clean Rh(111) surface, Cl atom (bonded to 3 Rh of the surface) of reacted HCl (split into Cl (on Rh) and H (on Rh)), adsorption density 1.01 nm⁻² / r2SCAN on r2SCAN+rVV10 geometries (remark: other products may be lower) / Bader charge on Cl in the ground state: -0.40 e / final-state Bader charge of Cl, including the core-hole charge: -0.01 e / number of electrons gained by the adsorbate on core-hole formation from Bader analysis, which overestimates the charge transfer: 0.61
bare Co(0001), Cl atom (in Cl2Si; bonded to Si, and to Co of the surface) of reacted SiHCl3 (split into Cl2Si (on Co), H (on Co) and Cl (on Co)), coverage 1.19 per nm² / r2SCAN on r2SCAN+rVV10 geometries (remark: other products may be lower) / Bader charge on Cl in the ground state: -0.71 e / final-state Bader charge of Cl, including the core-hole charge: -0.09 e / number of electrons gained by the adsorbate on core-hole formation from Bader analysis, which overestimates the charge transfer: 0.72
bare Si(100) p(2×2) surface with tilted dimers, Cl atom (in Cl5Si2; bonded to Si; Cl-Si 2.07 Å; one of 4 alike) of reacted Si2Cl6 (split into Cl5Si2 (on Si) and Cl (on Si)), adsorption density 0.85 nm⁻² / r2SCAN on r2SCAN+rVV10 geometries (remark: other products may be lower) / Bader charge on Cl in the ground state: -0.75 e / final-state Bader charge of Cl, including the core-hole charge: -0.03 e / number of electrons gained by the adsorbate on core-hole formation from Bader analysis, which overestimates the charge transfer: 0.35 / range of initial-state Cl 2p3/2 core-level shifts among like atoms (max − min): 0.16 eV
bare CoSi2(111), ending in a Si-Co-Si trilayer, Cl atom (bonded to Si and Co of the surface) of reacted SiHCl3 (split into Cl2Si (on Co and Si), H (on Si) and Cl (on Co and Si)), coverage 0.91 per nm² / r2SCAN on r2SCAN+rVV10 geometries (remark: other products may be lower) / Bader charge on Cl in the ground state: -0.66 e / final-state Bader charge of Cl, including the core-hole charge: -0.09 e / number of electrons gained by the adsorbate on core-hole formation from Bader analysis, which overestimates the charge transfer: 0.48
amorphous InGaZnO4 with 6.9 OH per nm², Cl atom (bonded to Ti, and to In of the surface) of intact adsorbed TiCl4, coverage 0.86 per nm² / r2SCAN on r2SCAN+rVV10 geometries (remark: one small patch, and a learned potential made the glass; the surface is metastable, as it has a lower form; a bond of the surface opens) / Bader charge on Cl in the ground state: -0.63 e / final-state Bader charge of Cl, including the core-hole charge: 0.04 e / number of electrons gained by the adsorbate on core-hole formation from Bader analysis, which overestimates the charge transfer: 0.23
AlSc (#221), Cl trapped at a vacancy of Al, Cl coordinated by 1 Al and 4 Sc / r2SCAN / Bader charge on Cl: -1.15 e / V_Bader(Cl): 20.8 Å3
α-cristobalite SiO2(101) with 4.9 Q³ silanols/nm², Cl atom (in Cl3HOTa; bonded to Ta; Cl-Ta 2.26 Å) of the adsorbed product of the step O-TaCl4* + H2O → O-TaCl3(OH)* + HCl (earlier: TaCl5 binds at O-H and loses Cl as HCl), adsorption density 0.61 nm⁻² / r2SCAN on r2SCAN+rVV10 geometries (remark: the product may have lower forms) / Bader charge on Cl in the ground state: -0.48 e / final-state Bader charge of Cl, including the core-hole charge: 0.14 e / number of electrons gained by the adsorbate on core-hole formation from Bader analysis, which overestimates the charge transfer: 0.18
bare Cu(111), Cl atom (bonded to Ta) of intact adsorbed TaCl5, coverage 1.14 per nm² / r2SCAN on r2SCAN+rVV10 geometries / Bader charge on Cl in the ground state: -0.51 e
bare RuAl(110), Cl atom (in Cl3Nb; bonded to Nb, and to Ru of the surface) of reacted NbCl5 (split into Cl3Nb (on Al and Ru) and 2 × Cl (on Al and Ru)), coverage 1.00 per nm² / r2SCAN on r2SCAN+rVV10 geometries (remark: other products may be lower) / Bader charge on Cl in the ground state: -0.54 e / final-state Bader charge of Cl, including the core-hole charge: -0.03 e / number of electrons gained by the adsorbate on core-hole formation from Bader analysis, which overestimates the charge transfer: 0.73
bare monoclinic HfO2(-111), Cl atom (bonded to O of the surface) of reacted Cl2 (split into Cl (on O) and Cl (on Hf)), coverage 0.76 per nm² / r2SCAN on r2SCAN+rVV10 geometries (remark: other products may be lower) / Bader charge on Cl in the ground state: 0.17 e
TiN(100) (clean surface), Cl atom (bonded to Si, and to Ti of the surface; one of 2 alike) of intact adsorbed SiH2Cl2, adsorption density 0.86 nm⁻² / r2SCAN on r2SCAN+rVV10 geometries (remark: at best metastable, as a reacted form is lower) / Bader charge on Cl in the ground state: -0.76 e / final-state Bader charge of Cl, including the core-hole charge: -0.09 e / number of electrons gained by the adsorbate on core-hole formation from Bader analysis, which overestimates the charge transfer: 0.56
Ir(111), with a quarter layer of O in fcc hollows (2×2), Cl atom (in AlCl2; bonded to Al, and to Ir of the surface) of reacted AlMeCl2 (split into AlCl2 (on Ir and O) and CH3 (on O)), coverage 0.98 per nm² / r2SCAN on r2SCAN+rVV10 geometries (remark: other products may be lower) / Bader charge on Cl in the ground state: -0.61 e / final-state Bader charge of Cl, including the core-hole charge: -0.04 e / number of electrons gained by the adsorbate on core-hole formation from Bader analysis, which overestimates the charge transfer: 0.49
clean Ru(0001) surface, Cl atom (bonded to 3 Ru of the surface) of reacted BCl3 (split into BCl2 (on Ru) and Cl (on Ru)), adsorption density 0.99 nm⁻² / r2SCAN on r2SCAN+rVV10 geometries (remark: other products may be lower) / Bader charge on Cl in the ground state: -0.47 e / final-state Bader charge of Cl, including the core-hole charge: -0.03 e / number of electrons gained by the adsorbate on core-hole formation from Bader analysis, which overestimates the charge transfer: 0.61
hydroxylated (0001) surface of α-Al2O3 with a bridging OH density of 15.3 nm⁻², Cl atom (in Cl2Hf; bonded to Hf; accepting an H bond from O) of the adsorbed product of the step O-H* + O-HfCl3* → (O)2HfCl2* + HCl (earlier: HfCl4 binds at O-H and loses Cl as HCl), adsorption density 0.73 nm⁻² / r2SCAN on r2SCAN+rVV10 geometries (remark: the product may have lower forms) / Bader charge on Cl in the ground state: -0.72 e / final-state Bader charge of Cl, including the core-hole charge: 0.05 e / number of electrons gained by the adsorbate on core-hole formation from Bader analysis, which overestimates the charge transfer: 0.23
clean anatase TiO2(101), Cl atom (bonded to 2 Ti of the surface) of the adsorbed product of the step MoO2Cl* → MoO2* + Cl* (earlier: MoO2Cl2 dissociates at its bond to Cl), adsorption density 0.86 nm⁻² / r2SCAN on r2SCAN+rVV10 geometries (remark: the product may have lower forms) / Bader charge on Cl in the ground state: -0.59 e / final-state Bader charge of Cl, including the core-hole charge: 0.05 e / number of electrons gained by the adsorbate on core-hole formation from Bader analysis, which overestimates the charge transfer: 0.25
AlN(0001), with NH2 on three in four of the top Al atoms and NH3 on the rest, Cl atom (bonded to B; accepting 2 H bonds from N; one of 3 alike) of intact adsorbed BCl3, coverage 1.00 per nm² / r2SCAN on r2SCAN+rVV10 geometries (remark: the slab has an unscreened polarization field) / Bader charge on Cl in the ground state: -0.71 e / final-state Bader charge of Cl, including the core-hole charge: 0.03 e / number of electrons gained by the adsorbate on core-hole formation from Bader analysis, which overestimates the charge transfer: 0.15 / range of initial-state Cl 2p3/2 core-level shifts among like atoms (max − min): 0.21 eV